DFT results

## Co₂O₅SeCl in P2₁/m
r2SCAN+U results
ΔHf: -0.9 eV atom⁻¹

## Nd2CoAl6 in Fm-3m
DFT (PBE) results
ΔHf: -0.5 eV atom⁻¹

## K2Pb2TeSe2 in C2/c
DFT (PBEsol) results
ΔHf: -0.7 eV atom⁻¹

## MnNa₂F₄ in P3̄
r2SCAN meta-GGA results
ΔHf: -2.9 eV atom⁻¹

## MnSb₂F₁₂ in R3̄
r2SCAN+U results
ΔHf: -2.6 eV atom⁻¹

## Cd₃Au₂RhHo₃H₃ in P6̄2m
r2SCAN meta-GGA results
ΔHf: -0.5 eV atom⁻¹

## NiSr in P6₃/mmc
r2SCAN meta-GGA results
ΔHf: 0.1 eV atom⁻¹

## Mn₂GeO₄ (manganese(II) orthogermanate) in I4̄2m
r2SCAN+U results
ΔHf: -2.0 eV atom⁻¹

## Ni₂Cs₃O₅ in C2/m
r2SCAN+U results
ΔHf: -1.1 eV atom⁻¹

## KMoSe2 in Cmmm, no spin
r2SCAN meta-GGA results
ΔHf: -0.8 eV atom⁻¹

## RhCuTeSe₃ in Pc
r2SCAN meta-GGA results
ΔHf: -0.3 eV atom⁻¹

## InMnKS₃ in R3m
r2SCAN meta-GGA results
ΔHf: -1.1 eV atom⁻¹

## TlMnO(OH)3 in C2
r2SCAN+U+rVV10 results
ΔHf: -1.2 eV atom⁻¹

## Al₂FeB₂ in Fmmm
r2SCAN meta-GGA results
ΔHf: 0.2 eV atom⁻¹

## Hf₂ULiN₄ in I4/mmm
r2SCAN meta-GGA results
ΔHf: -1.6 eV atom⁻¹

## TiK₂Se₃ in Cmc2₁
r2SCAN meta-GGA results
ΔHf: -1.5 eV atom⁻¹

## Al₂Co₃FeTa₂ in P4̄m2
r2SCAN meta-GGA results
ΔHf: -0.4 eV atom⁻¹

## AlBeNi in Pnma
r2SCAN meta-GGA results
ΔHf: -0.4 eV atom⁻¹

## YHF₂ in P6₃/mmc
rev-vdW-DF2 results
ΔHf: -2.8 eV atom⁻¹

## Mn₆La₂O₉ in R3̄
r2SCAN+U results
ΔHf: -2.3 eV atom⁻¹

## Bi₂InLiCs₂ in Ibam
DFT (PBE) results
ΔHf: -0.4 eV atom⁻¹

## MnTlTe₂ in P3̄m1
r2SCAN meta-GGA results
ΔHf: -0.4 eV atom⁻¹

## CoFeMgY in Pmma
r2SCAN meta-GGA results
ΔHf: -0.1 eV atom⁻¹

## Ga₂O (digallium monoxide) in P3̄m1
r2SCANh results
ΔHf: -0.6 eV atom⁻¹
expt.: Ga2O (phase not stated): formation enthalpy -360 kJ/mol (298.15 K)

## monoclinic YLiO₂
DFT (PBE) results
ΔHf: -2.9 eV atom⁻¹

## YbNi2H6 in P6/mmm
r2SCAN meta-GGA results
ΔHf: -0.4 eV atom⁻¹

## AuCu₃Ho₂Si₄ in P4̄m2
r2SCAN meta-GGA results
ΔHf: -0.6 eV atom⁻¹

## Eu₂PO₃N in Cmc2₁
r2SCAN+rVV10 results
ΔHf: -2.5 eV atom⁻¹

## PdHfGe in P6̄2m
r2SCAN meta-GGA results
ΔHf: -0.8 eV atom⁻¹

## Tl₃ScY₂ in P3̄m1
r2SCAN meta-GGA results
ΔHf: -0.4 eV atom⁻¹

## rutile hafnium dioxide
HSE06 hybrid DFT results
ΔHf: -3.6 eV atom⁻¹
expt.: HfO2 (hafnia): formation enthalpy -1113 kJ/mol (298.15 K)

## CoNa₂S₂ in P4₂/nmc
r2SCAN+rVV10 results
ΔHf: -0.7 eV atom⁻¹